Computed values

We ran r²SCAN on Hf3TiN4 (space group R-3m) and found that its formation energy is -1.88 eV per atom.

We ran r²SCAN+rVV10 with HSE06 band edges on I-42d CdGeAs2(100) on P63mc AlN(0001)B, fit 2 and found that its valence offset (film less substrate) is 2.53 eV and its conduction offset (film less substrate) is -2.66 eV.